Simulation summary

| compound | space group | method | magnetic moment [μ_B/atom] |
|---|---|---|---|
| Zn23BeS23 | No. 1 | DFT (LDA) | 0.00 |
| Cs2HgSe2 | No. 55 | r2SCAN+rVV10 | 0.00 |